Computed values

Q: What does HSE06 give for USSe (Pnma, #62)?
A: The near-Fermi-level density of states (DOS, window half-width ≈ 0.4 eV) is 0.040 states/eV per atom, the degree of spin polarisation around EF is 67.07 % and the largest local magnetic moment (spin contribution) is 1.867 Bohr magnetons.

Q: What does r2SCAN+rVV10 give for SnGe2Si4 (C2, #5)?
A: The calculated HOMO-LUMO energy gap ΔEHL is 0.195 eV.

Task: estimate the r²SCAN result for a Cl_B center in Sc2Rh4Pt2B (I4/mmm, #139) (site fraction 1/4).
Answer: unit-cell parameter a 5.724 Å, length of lattice vector c 8.086 Å, average distance from the impurity site to the 6 nearest atoms 2.192 Å and volume change per atom 2.598 %

Task: estimate the r²SCAN result for a Zn_Ga center (site 1 of 3) in Ca2Pt3InGa4 (C222, #21) (site fraction 1/12).
Answer: near-Fermi-level density of states (DOS, window half-width ≈ 0.4 eV) 0.421 states/eV per atom

Q: What does MS0 give for SrVSi2O7 (P21/m)?
A: The largest local magnetic moment (spin contribution) is 1.040 Bohr magnetons.

Q: What does LDA give for a Ga_Cu center in stannite Cu2ZnGeSe4 (site fraction 1/8) (remark: doubtful: it includes the strain energy of another functional's geometry)?
A: The substitution energy E_sub is 0.56 eV.

Task: estimate the rSCAN result for layered LiRhO2.
Answer: calculated E_gap 1.77 eV

Task: estimate the r2SCAN+rVV10 result for Fe2Ga2S5 (P6_3/mmc, #194) (remark: not the ground state).
Answer: magnetic moment 0.89 Bohr magnetons per atom